DFT results

With PBEsol ΔSCF on r2SCAN+rVV10 geometries, we obtain for a surface Ga atom (bonded to 3 O, and to N of the adsorbate; 1.9 Å below the adsorbate-free surface's top heavy atom) beside reacted ZrCp(NMe2)3 (split into C9H17N2Zr (on O and Zn) and C2H6N (on Ga)) on bare a-InGaZnO4 (coverage 0.86 per nm²) (remark: its lab check passed, but had no case like this; one small patch, and a learned potential made the glass; other products may be lower) a core-level Ga 2p3/2 binding-energy shift (relative to the substrate's own line) of -0.19 eV.